Simulation summary

[DFT (r2SCAN)] Ti₂CoRhCu₂ intermetallic in Amm2, No. 38, 1 + 1 superlattice: mean nearest-neighbour (NN) distance of rhodium for a coordination number of 10 = 2.633 Å